Calculated properties

[DD-r2SCAN] α-calcium fluoride, O_F defect, in its lowest form at each charge (remark: a doubtful state; not checked against measurements): trace of the relaxation volume tensor for q = +1, EF at the VBM = 6.9 Å³, ΔV_rel (q = +1, EF = EC) = 18.3 Å³, minimum dE_f/dε over defect orientations for biaxial tensile strain in the (001) plane, q = +1, EF at the VBM = -116 meV/%, maximum dE_f/dε over defect orientations for biaxial tensile strain in the (001) plane, q = +1, EF at the VBM = -30 meV/%, strain sensitivity of the defect formation energy under [110] uniaxial tensile stress, signed minimum over orientations (q = +1, Fermi level at VBM) = -57 meV/%, maximum strain derivative of the defect formation energy over orientations, uniaxial tension along [110], charge state +1, Fermi level at the VBM = -8 meV/%
[HSE06 hybrid DFT] diamond cubic silicon (Fd-3m, #227), As_i defect, in its lowest form at each charge: trace of the relaxation volume tensor for q = +1, EF at the VBM = 22.9 Å³, ΔV_rel (q = +1, EF = EC) = 20.1 Å³, minimum dE_f/dε over defect orientations for biaxial tensile strain in the (001) plane, q = +1, EF at the VBM = -237 meV/%, maximum dE_f/dε over defect orientations for biaxial tensile strain in the (001) plane, q = +1, EF at the VBM = -56 meV/%, strain sensitivity of the defect formation energy under [110] uniaxial tensile stress, signed minimum over orientations (q = +1, Fermi level at VBM) = -120 meV/%, maximum strain derivative of the defect formation energy over orientations, uniaxial tension along [110], charge state +1, Fermi level at the VBM = -23 meV/%
[HSE06 hybrid DFT] 4H-SiC (P63mc), F on C's site next to a vacancy of Si, in its lowest form at each charge (remark: not checked against measurements): V_rel (q = 0) = 3.6 Å³, slope of the defect formation energy versus biaxial strain in the (001) plane (tensile positive) for charge state 0 = -64 meV/%, minimum ∂E_form/∂ε over orientations, uniaxial tension along [100] with lateral relaxation, charge state 0 = -46 meV/%, strain derivative of the defect formation energy for uniaxial stress along [100] (tensile strain positive), charge state 0, maximum over defect orientations = 9 meV/%
[r2SCAN meta-GGA] α-quartz silica (P3221, #154), H_i defect, in the lowest form on its migration path (remark: not checked against measurements): trace of the relaxation volume tensor for q = +1, EF at the VBM = -0.9 Å³, ΔV_rel (q = +1, EF = EC) = 14.0 Å³
[r2SCAN meta-GGA] beta-silicon nitride, Ag_Si defect, in its lowest form at each charge (remark: not checked against measurements): trace of the relaxation volume tensor for q = -3, EF at the VBM = 16.7 Å³, ΔV_rel (q = -3, EF = EC) = 9.8 Å³, formation energy shift per percent of tensile biaxial (001) strain, q = -3, at EF = EV = -372 meV/%, strain sensitivity of the defect formation energy under [100] uniaxial tensile stress, signed minimum over orientations (q = -3, Fermi level at VBM) = -167 meV/%, maximum strain derivative of the defect formation energy over orientations, uniaxial tension along [100], charge state -3, Fermi level at the VBM = -4 meV/%
[DD-r2SCAN] bixbyite indium oxide, Mn_In defect, in its lowest form at each charge (remark: not checked against measurements): V_rel (q = 0) = -5.7 Å³
[HSE06 hybrid DFT] diamond (carbon), B_C-V_C pair, in the lowest form on its migration path (remark: the pair may not be bound; the same calculation in r2SCAN missed its lab check): trace of the relaxation volume tensor for q = -2, EF at the VBM = 1.0 Å³, ΔV_rel (q = -2, EF = EC) = -0.7 Å³
[r2SCAN meta-GGA] cubic OsAl (Pm-3m, #221), C_i defect, most stable site, C next to 2 Al and 4 Os (remark: rough, from a coarse k-mesh): V_rel = 7.7 Å³